Simulation summary

Formula	Symmetry	System	Theory	Result	experiment
hexagonal Sc2BN3	P6_3mc, hexagonal	-	BLYP	volume per atom 12 Å³ per atom	-
PbIn2ZrO6	R32	-	MACE-MPA-0 (machine-learned potential)	volume per atom 14 Å³ per atom	-
cubic Ga4Mn	Im-3m, cubic	+3% uniaxial strain along [111], other dimensions held	PBE	net magnetic moment μ 0.0 μB/atom	-
Ag2ClBr	P3m1	-	PBEsol	lowest zone-center optical phonon frequency (negative if imaginary) 14.28 1/cm	-
tetragonal NaSb2NbO6	P4mm, tetragonal	-	PBE+D3(BJ)	a 3.850 angstrom; unit cell dimension c 9.726 angstrom; density ρ 5.246 g/cm3; average nearest-neighbor distance 2.070 angstrom; maximum distance from Sb to its first-shell neighbors 2.244 angstrom	-
hexagonal Zn2Pb	P6_3/mmc, hexagonal	-	optB86b-vdW	formation energy from the elements 0.1 eV atom⁻¹	-
hexagonal MgCl2	P6_3/mmc, hexagonal	-	PBEsol	a 4.318 angstrom; unit cell dimension c 9.506 angstrom; density ρ 2.060 g/cm3; average nearest-neighbor distance 2.415 angstrom	MgCl2 (chloromagnesite, R-3m): density 2.333 g/cm³ (X-ray)
Pd3Cu3Sn2	R-3m	-	PBE	volume per atom 16 Å³ per atom	-